DFT results

Within RPBE//rev-vdW-DF2, the reaction NO* → N* + O* on Rh(100) (remark: not checked against measurements) is found to have a reaction energy (each species adsorbed separately) of -0.58 eV.

Sb_Si at the coincidence-site-lattice interface between Si-terminated NiSi2(111) and O-terminated α-quartz SiO2(0001) (one impurity atom per 0.88 nm², near-coincidence match of 7:4 surface cells, in-plane rotation 19.1°, misfit accommodated by straining SiO2 2.4% and 2.4%) was studied in PBEsol (remark: the same calculation in r2SCAN missed its lab check; an idealized interface, with no sites tried inside the SiO2; the partner has distorted; the fracture surfaces are metastable; the conductor would break within itself first; the bare oxygen-rich face may have a lower form), where its Rice-Wang change in the work of separation per solute atom (negative if embrittling) (solute on the NiSi2 fracture surface) equals -0.59 eV.

Within DD-RSH-CAM, a silver-on-aluminum substitution (Ag_Al) in YAl3N4 (Cm) (ordered compound, not a random alloy, Wyckoff site 2a, 4 × N at d_avg = 1.96 Å) (remark: a further charge may be stable) is found to have a lowest stable charge of -2 e.

Within PBEsol on HSE06 geometries, the complex formed by a fluorine-on-oxygen substitution and a sulfur-on-oxygen substitution (F_O–S_O) in monoclinic hafnium dioxide (charge 0, spin 1/2, on the O site with 3 Hf at a mean 2.08 Å and the O site with 3 Hf at a mean 2.08 Å, about C1 symmetry, nucleus: Hf with 6 O at 2.03 to 2.32 Å and 1 S at 2.40 Å, 4.45 Å from the atom with the most spin) (remark: hardly checked against measurements for such a metal; this charge is never the stable one; the orbital term is left out, and may be large; the isotropic part lacks core polarization) is found to have an isotropic ¹⁷⁷Hf hyperfine coupling a of 9.06 MHz and an axial ¹⁷⁷Hf hyperfine coupling b (A∥ = a + 2b) of 0.46 MHz.